With r2SCAN meta-GGA, we obtain for Na2UNpN4 (P2/m) an electrons per atom (filled shells, Np 5f) of 3.8, a band centre from the valence band top (filled shells, Np 5f) of -1.46 eV, an electrons per atom (filled shells, N 2p) of 3.8 and a band centre from the valence band top (filled shells, N 2p) of -3.10 eV.